First-principles data

We ran DFT (LDA) on Li2CoGeO4 (P2/m) (+2% uniaxial strain along [010]) and found that its magnetic moment is 0.37 Bohr magnetons per atom.